First-principles data

When garnet-type Ca₃In₂Ge₃O₁₂ is calculated with r2SCAN, the clamped-ion permittivity ε_∞ computed with the r2SCAN functional is 3.50.
We ran r2SCAN on Hf₂TiO₆ in P2₁/c, #14 and found that its clamped-ion permittivity ε_∞ computed with the r2SCAN functional is 5.06.
We ran r2SCAN on CuGaOS in P2₁/c, #14 and found that its clamped-ion permittivity ε_∞ computed with the r2SCAN functional is 6.23.
We ran r2SCAN on KCdGeAs₂ in P-1, #2 and found that its clamped-ion permittivity ε_∞ computed with the r2SCAN functional is 8.84.